{"compound": "Cs₆PbS₄", "space_group": "#186", "method": "r2SCAN+rVV10", "bulk modulus [GPa]": 17}
{"compound": "Na₃ScAl₂Se₆", "space_group": "#12", "method": "r2SCAN shifted to the HSE06 gap", "refractive index at 589 nm (perpendicular to the ab plane)": 2.46, "refractive index at 589 nm (along a)": 2.70, "refractive index at 589 nm (along b)": 2.70}